Within r²SCAN on HSE06 geometries, a Ge–Cu defect pair (Ge_Si–Cu_i) in alpha-quartz SiO2 (P3221) (charge 0, spin 1/2, about C1 symmetry, nucleus: Cu with 2 O at 1.93 to 1.98 Å and 1 Ge at 2.33 Å, part of the defect and with the most spin) (remark: transition-metal guests' couplings missed their lab check; this charge is never the stable one; the orbital term is left out, and may be large) is found to have a dipolar ⁶³Cu hyperfine coupling A_dip (A∥ = A_iso + 2A_dip) of -93.7 MHz. A N–Cu defect pair (N_O–Cu_i) in α-Al2O3 (R-3c) (charge +3, spin 3/2, about C1 symmetry, nucleus: Cu with 5 O at 1.91 to 1.98 Å, 1 N at 1.93 Å and 1 Al at 2.28 Å, part of the defect, 1.93 Å from the atom with the most spin) was studied in PBEsol on HSE06 geometries (remark: transition-metal guests' couplings missed their lab check; the orbital term is left out, and may be large), where its dipolar ⁶³Cu hyperfine coupling A_dip (A∥ = A_iso + 2A_dip) equals -8.23 MHz.